Computed values

Compound  Symmetry  Case  Functional  ΔEf [eV]
AlIr  R-3m  neutral Al-on-Ir antisite, 32-atom cell, Al-rich  r2SCAN meta-GGA  -0.53